Simulation summary

We ran HSE06 hybrid DFT on CsCl-type CoSi (Pm-3m) (+6.75% shear strain between [001] and [110]) and found that its net magnetic moment is 0.5 μB/atom.